## α-cristobalite SiO$_{2}$(101) at a hydroxyl coverage of 4.9 nm⁻² (one OH per silanol Si), reaction O-SiH(NMe2)(OH)* + H2O → O-SiH(OH)2* + HNMe2 (co-reactant's ligand exchange; following O-H* + SiH(NMe2)3 → O-SiH(NMe2)2* + HNMe2 and then O-SiH(NMe2)2* + H2O → O-SiH(NMe2)(OH)* + HNMe2; the grafted Si is bonded to one O of the surface), computational cell spanning 1.63 nm^2
HSE06-D3(BJ)//r²SCAN+rVV10 results
energy of the slab's lowest unoccupied state relative to the vacuum level after reaction and removal of any gas-phase product: -1.44 eV